First-principles data

BeZnGe$_2$Sb$_4$ in I$\bar{4}$ by r2SCAN meta-GGA → directionally averaged hole effective mass (harmonic mean) 0.100 mₑ
BaPb2V6O18 in C2, +4.5% shear strain between [001] and [010] by r2SCAN meta-GGA → lowest Γ-point phonon frequency excluding acoustic modes (imaginary reported as negative) 29.94 cm-1
calcium zirconium antimonide (CaZrSb) in P4/nmm by PET-OMat-S (machine-learned potential) → heat of formation -0.76 eV atom⁻¹
magnesium cadmium zinc sulfide (MgCd$_2$ZnS$_4$) in R3m by MACE-MPA-0 (machine-learned potential) (remark: without LO-TO splitting) → highest Γ-point phonon frequency 354 cm-1
zirconium selenide (ZrSe) in P4/nmm by optB88-vdW → mean density of states in a window of roughly ±0.2 eV centred on E$_F$ 0.630 states/eV per atom
Ir2Co4AlGa5 in I4/mmm by PBEsol+DMFT → theoretical band gap E$_g$ 0.00 eV
AuCd-type MoIr, under biaxial strain of +1% in the (001) plane by DFT (PBEsol) → lowest Γ-point phonon frequency excluding acoustic modes (imaginary reported as negative) 98.99 cm-1
Ca3Hf2ZrSb6 in Cm by HSE06 hybrid DFT → mean density of states in a window of roughly ±0.4 eV centred on E$_F$ 0.207 states/eV per atom, mixing enthalpy with respect to R3m CaZrSb$_2$ and R3m CaHfSb$_2$ 0.195 meV per atom
V-Ni compound V$_5$Ni in P2/m by r2SCAN+rVV10 → mean density of states in a window of roughly ±0.2 eV centred on E$_F$ 1.171 states/eV per atom
SrPdCuGe2 in I-4m2, at 12 GPa by SG4 → theoretical band gap E$_g$ 0.00 eV
ordered Sn$_{0.5}$Si$_{2.5}$N$_4$ in Pm by DFT (PBEsol) → heat of formation -0.89 eV atom⁻¹
MgCuAs in P4/nmm by DFT-LDA → mean density of states in a window of roughly ±0.4 eV centred on E$_F$ 0.093 states/eV per atom
EuMgZnAl in F-43m, at 1.5 GPa by mBEEF → atomic volume 21.0 Å3/atom
cesium lithium bismuth bromide (CsLi$_2$BiBr$_6$) in R$\bar{3}$ by r2SCAN meta-GGA (remark: without LO-TO splitting) → highest Γ-point phonon frequency 246 cm-1
Cd$_3$HgSeTe$_3$ in R3m by DFT (PBEsol) → theoretical band gap E$_g$ 0.00 eV
lanthanum zirconium nickel germanide (LaZrNi$_2$Ge$_2$) in P$\bar{3}$m1 by MACE-MPA-0 (machine-learned potential) (remark: without LO-TO splitting) → highest Γ-point phonon frequency 217 cm-1